Within r2SCAN+rVV10, a single Hf atom adsorbed on monolayer 1T-SnS2 (remark: may depend on the cell and k-mesh) is found to have a distance to the nearest S atom (at its lowest site) of 2.37 Å, a height above the clean surface's outermost atom (at its lowest site) of 0.60 Å, a Bader charge (at its lowest site) of 1.87 e and a magnitude of its Hirshfeld spin moment (at its lowest site) of 0.05 μB. a single Pb adatom on monolayer 1T-HfS2 was studied in r2SCAN+rVV10 (remark: may depend on the cell and k-mesh), where its distance to the nearest S atom (at the easiest hop's saddle) equals 2.68 Å, its height above the clean surface's outermost atom (at the easiest hop's saddle) equals 1.87 Å, its Bader charge (at the easiest hop's saddle) equals 0.96 e and its magnitude of its Hirshfeld spin moment (at the easiest hop's saddle) equals 0.35 μB.